DFT results

Crystal & Symmetry & Case & Theory & Result & observed \\
\hline
La2CuP2O & C2/m & -1% biaxial strain in the (001) plane & r2SCAN & cell parameter a 14.96 Å; b lattice parameter 4.111 Å; unit-cell parameter c 10.02 Å; mass per unit volume 5.841 g/cm³; nearest-neighbor distance averaged over all atoms 2.326 Å; smallest first-neighbour distance of phosphorus 2.214 Å & - \\
BaZn2Si2O7 & #63 & - & r2SCAN & cell parameter a 12.97 Å; b lattice parameter 7.848 Å; unit-cell parameter c 6.630 Å; mass per unit volume 4.294 g/cm³; nearest-neighbor distance averaged over all atoms 1.764 Å; smallest first-neighbour distance of zinc 1.945 Å & - \\
B2 LaIn & - & - & r2SCAN & cell parameter a 3.957 Å; mass per unit volume 6.801 g/cm³; nearest-neighbor distance averaged over all atoms 3.427 Å & a = 3.985 Å (CsCl type, 298 K) \\
Nb3Co2NiSi3 & #156 & - & r2SCAN & cell parameter a 3.854 Å; unit-cell parameter c 10.55 Å; mass per unit volume 6.603 g/cm³; nearest-neighbor distance averaged over all atoms 2.399 Å; smallest first-neighbour distance of cobalt 2.364 Å; maximum first-shell Co–neighbour separation r_max 2.914 Å & - \\